monoclinic HfO2 [P21/c], Mn on Hf's site, charge +1, spin 2, about C1 symmetry, nucleus: Mn with 6 O at 1.84 to 2.07 Å, part of the defect and with the most spin; HSE06 (remark: transition-metal guests' couplings missed their lab check; the ground state is unsure; the orbital term is left out, and may be large); A_iso(⁵⁵Mn) -95.7 MHz; A_aniso(⁵⁵Mn) (A∥ = A_iso + 2A_aniso) 2.85 MHz
clean silicon (001) surface with the 2×1 reconstruction, reaction GeH3SiH3(g) → GeH2SiH3* + H* (dissociative adsorption) at the two atoms of one dimer (bare Si and bare Si), simulation box cross-sectional area: 2.36 nm2; rev-vdW-DF2//r2SCAN+rVV10 (remark: r2SCAN+rVV10 missed its lab check on barriers); forward barrier from the adsorbed state 0.31 eV; E_TS relative to the separated reactants -0.41 eV; reverse barrier height 2.08 eV; effective barrier (largest climb from any state to a later one along the reaction path) 0.31 eV
cluster of 2 Al atoms on TiN(111) where the next N layer is replaced in full by NH, best structure from the search, no reaction with the substrate; GGA-PBEsol (remark: the same calculation in r2SCAN+rVV10 missed its lab check; an idealized termination); per-atom dissociation energy of the supported cluster into isolated adatoms -0.12 eV; E_detach (one atom to an isolated adatom) -0.25 eV; energy per atom relative to the bulk metal 0.17 eV; per-atom atomization energy of the supported cluster, to free atoms and the bare surface 3.64 eV
amorphous InGaZnO4, O atom (bonded to 2 Ga and 1 Zn at 1.86 to 2.01 Å), defect-free, quenched sample 8; HSE06 on r2SCAN geometries (remark: such values missed their lab check; a learned potential made the glass); ¹⁷O quadrupole coupling constant (C_Q) 4.23 MHz